## Cu2Y3(110) (space group #65), 8.5 Å slab
HSE results
calculated band gap: 0.0 eV

## CaClSTl (space group #160)
optB88-vdW results
elastic constant C13: 15.30 GPa
elastic constant C33: 37.08 GPa
elastic constant C44: 9.62 GPa
Poisson's ratio (Hill average): 0.289

## ordered CdS0.75Se0.25(010) (space group #12), 5.8 Å slab
BEEF-vdW results
remark: doubtful: it includes the strain energy of another functional's geometry
surface energy: 0.7 J/m2

## CaRhZn (space group Pnma)
r²SCAN+SOC results
remark: doubtful: it includes the strain energy of another functional's geometry
energy of formation: -0.5 eV/atom

## Bi2SSe2, neutral selenium vacancy (3-fold site) in a sheet, simulation box of 35 atoms
HSE results
remark: doubtful
electron affinity: 5.0 eV

## Ba3Ge4(100) (space group #71), 6.4 Å slab
PET-MAD-S 1.6 (machine-learned potential) results
surface energy: 0.6 J/m2

## Al2CNSc6 (space group #225), neutral scandium on the aluminum site, simulation box of 40 atoms
r²SCAN results
density of states within about 0.4 eV of the Fermi level: 0.482 states/eV per atom

## β-OPb
r²SCAN+rVV10 results
calculated widest gap near the Fermi level: 2.424 eV
calculated gap between filled and empty levels: 2.424 eV
experiment: band gap = 2.7 eV (β-OPb massicot, orthorhombic)